Computed values

Ga2Ru (space group Fddd, orthorhombic), at a pressure of 3 GPa
functional: GGA-PBEsol
remark: without LO-TO splitting
highest Γ-point phonon frequency: 306 cm⁻¹

F2La3LuN2Se2 (space group Cm, monoclinic)
functional: r2SCAN+SOC
mean atomic volume: 21.3 Å^3/atom

Mg6GeO8 (space group Fm-3m), at 12 GPa
functional: r²SCAN
lowest ω_opt(Γ) (< 0 if imaginary): 235.7 cm⁻¹
isotropic average of the lattice thermal conductivity tensor at 300 K: 27.61 W m-1 K-1
isotropic average of the lattice thermal conductivity tensor at 300 K in the absence of isotopic disorder: 28.96 W m-1 K-1

infinite-layer CuO2Sr, +0.75% uniaxial strain parallel to [100]
functional: PET-OMAD-S (machine-learned potential)
lowest ω_opt(Γ) (< 0 if imaginary): 142.5 cm⁻¹

CdS3TeZn3 (space group Cm, monoclinic)
functional: GGA-PBEsol
enthalpy of formation: -0.59 eV per atom

Ge2HfO7Sn (space group C2, monoclinic)
functional: MACE-MPA-0 (machine-learned potential)
enthalpy of formation: -2.24 eV per atom

Al3GaN4 (space group P-4m2, tetragonal), under biaxial strain of -3.6% in the (001) plane, other dimensions fixed
functional: r²SCAN
avg. NN distance r_NN: 1.852 angstrom
minimum distance from Al to its nearest neighbors: 1.842 angstrom
longest center-to-vertex distance in the Al coordination polyhedron: 1.850 angstrom

BaTl2Te4 (space group Cccm)
functional: WC
remark: doubtful: it includes the strain energy of another functional's geometry
enthalpy of formation: -0.55 eV per atom

bismuth oxyselenide (space group I4/mmm, tetragonal), sheared by +3% between the [001] and [110] axes
functional: PBE0
theoretical lowest direct bandgap: 2.850 eV
strain energy: 0.626 meV atom⁻¹
stress in shear: 0.387 GPa

Al2Na2SSe3 (space group P1, triclinic)
functional: PET-OMat-S (machine-learned potential)
mean atomic volume: 25.9 Å^3/atom

WMoRu4Rh2 (space group Amm2), on the lattice of WMoRu4Ag2
functional: GGA-PBEsol
bulk resistivity at room temperature: 17.2 μΩ·cm

LiHg2BSe4 (space group I-4), -3% biaxial strain in the (001) plane
functional: GGA-PBEsol
remark: doubtful
direction-averaged optical dielectric constant: 9.451
n_avg (long-wavelength limit, mean over directions): 3.074

sinoite (disilicon dinitride oxide), (001) biaxial strain, ε = +4.5%
functional: HSE06+BSE
index of refraction n at a wavelength of 589 nm accounting for electron-hole attraction: 1.941
experiment: unstrained Si2N2O (sinoite, Cmc21): refractive index 1.855 (at 589 nm, greatest principal value)

CdHg2Be2Te5 (space group R3m)
functional: r²SCAN
mean atomic volume: 30.1 Å^3/atom

C6H4ClNO2 (space group P1), at 3 GPa
functional: HSE06+D3(BJ)
theoretical lowest direct bandgap: 4.308 eV

CHfRuW (space group P-6m2, hexagonal)
functional: GGA-PBEsol
bulk resistivity at room temperature: 31.0 μΩ·cm

Ag4I5Li (space group R-3m, rhombohedral), cell parameters taken from Na4LiI5
functional: GGA-PBEsol
lowest ω_opt(Γ) (< 0 if imaginary): -69.04 cm⁻¹

Au5V (space group P4/mmm, tetragonal)
functional: MACE-MPA-0 (machine-learned potential)
remark: not the ground state
elastic stiffness coefficient c44: 30.01 GPa
polycrystalline Poisson's ratio ν (Hill average): 0.402
longitudinal wave velocity of the polycrystalline aggregate: 3.196 km/s
transverse elastic wave velocity in the polycrystal: 1.296 km/s
θ_D from the mean sound velocity: 168.9 K

Al4NPBi2 (space group Pm)
functional: MACE-MPA-0 (machine-learned potential)
remark: doubtful: it relaxed to a cell whose proportions differ from the given one's by over 8%
enthalpy of formation: -0.24 eV per atom

RhCo5 (space group P4/mmm), on the lattice of RhCu5
functional: r²SCAN
remark: without LO-TO splitting
highest Γ-point phonon frequency: 255 cm⁻¹

MoAs (space group P63/mmc)
functional: HSE
remark: without LO-TO splitting
highest Γ-point phonon frequency: 328 cm⁻¹

CuPd5Zn2 (space group I4/mmm, tetragonal)
functional: GGA-PBEsol
mean atomic volume: 13.8 Å^3/atom

SiO2 (space group C2221), at 2 GPa
functional: HSE06+BSE
E_b^exc of the direct-exciton ground state: 1.244 eV
index of refraction n at a wavelength of 589 nm accounting for electron-hole attraction: 1.587
experiment: SiO2 (phase not stated) at ambient pressure: refractive index 1.55 (average index); SiO2 (α-quartz, P3121) at ambient pressure: exciton binding energy 0.6 eV (single crystal, approximate, absorption edge minus first exciton peak)

As5B6N (space group P31m, trigonal)
functional: GGA-PBEsol
harmonic average of the effective mass of holes over crystal directions: 0.342 m₀
Hill shear modulus: 143.7 GPa
aggregate Young's modulus Y (VRH): 332.6 GPa
highest zone-center phonon frequency of the computed cell: 819.3 cm⁻¹
mixing energy relative to BN and BAs in the P63mc structure: 201.8 meV atom⁻¹
polycrystalline Poisson's ratio ν (Hill average): 0.158

MgSSe4Zn4 (space group R3m, rhombohedral)
functional: Hartree-Fock
theoretical VBM–CBM gap: 9.17 eV

SrLa2AlN (space group P4/mmm)
functional: HSE
mean density of states in a window of roughly ±0.2 eV centred on E_F: 0.398 states/eV per atom
Hill shear modulus: 42.67 GPa
aggregate Young's modulus Y (VRH): 103.8 GPa
elastic stiffness coefficient c11: 119.6 GPa
elastic stiffness coefficient c12: 46.32 GPa
elastic stiffness coefficient c13: 28.44 GPa

Se4TeZn5 (space group I-4m2, tetragonal), under biaxial strain of +2% in the (100) plane, other dimensions fixed
functional: Stillinger-Weber (force field)
strain energy: 9.641 meV atom⁻¹
half-trace of the in-plane stress tensor (compression negative): 3.132 GPa

Ta2V3 (space group Fmmm, orthorhombic), at a pressure of 4 GPa
functional: r²SCAN
remark: without LO-TO splitting
highest Γ-point phonon frequency: 259 cm⁻¹

Hf3SSe4Te (space group P3m1), +1% uniaxial strain along [11-20]
functional: LAK
mean density of states in a window of roughly ±0.2 eV centred on E_F: 0.136 states/eV per atom

Cs2OSb2Te3 (space group P1, triclinic)
functional: GGA-PBEsol
remark: doubtful
conduction-band effective mass: 0.88 m₀

AlCaPdSi2 (space group I-4m2, tetragonal), (100) biaxial strain, ε = +2.4%
functional: SevenNet-l3i5 (machine-learned potential)
strain energy: 9.502 meV atom⁻¹
half-trace of the in-plane stress tensor (compression negative): 3.442 GPa

molybdenum mononitride (space group P63/mmc, hexagonal), under biaxial strain of +2.4% in the (11-20) plane, other dimensions fixed
functional: r²SCAN
mean density of states in a window of roughly ±0.2 eV centred on E_F: 0.380 states/eV per atom
strain energy: 31.24 meV atom⁻¹
half-trace of the in-plane stress tensor (compression negative): 19.68 GPa